formula & symmetry & system & theory & remark & result \\
\hline
TS1 for Ga–P cleavage by HF in the GaP cluster model Ga(OH)2(H2O)-PH2 in aqueous solution & - & no further explicit waters, etchant at 1 mol/L, a path on which the metal first binds the new group; at this point: Ga-F forms and H transfer & B3LYP-D4/C-PCM & - & Ga–P(leaving group) distance 2.320 Å; absolute value of the imaginary frequency 176 1/cm; bond-forming Ga–F distance 2.517 Å; bond angle between the attacking and departing groups 91 deg \\
SiC & F-43m, No. 216 & intrinsic stacking fault (ISF) on (111), 3% tensile strain normal to the plane, including the work done against the constant normal stress, periodic repeat of 52 Å & TASK on r2SCAN geometries & not checked against measurements & calculated Eg without the fault 1.905 eV \\
SiO2 (amorphous, Si-CH3 coverage 4.1 nm⁻²) & - & surface Si atom (bonded to 3 O, and to O of the adsorbate; 2.0 Å below the adsorbate-free surface's top heavy atom) beside reacted HCOOH (turned into C2H5O2 (with CH3 from the slab, on Si)), at a coverage of 0.69/nm² & HSE06 ΔSCF on r2SCAN+rVV10 geometries & its lab check passed, but had no case like this; one small patch, and a learned potential made the glass; other products may be lower & BE(Si 2p3/2) relative to E_vac of the surface prior to adsorption (single-line experimental calibration) 108.03 eV; silicon 2p3/2 core-electron binding energy shift (ΔCEBE) from the same level in the substrate -0.07 eV \\
the first transition state in the aqueous cleavage of the Si-O bond of SiH2(OSiH3)-OSiH3 (a cluster model of hydrogen silsesquioxane) by OH⁻ & - & 3 further explicit waters, etchant at 1 mol/L, associative path; at this point: Si-O forms and H transfer & B3LYP-D4/C-PCM & - & Si–O(leaving group) distance 1.671 Å; absolute value of the imaginary frequency 159 1/cm; bond-forming Si–O distance 2.166 Å; bond angle between the attacking and departing groups 83 deg \\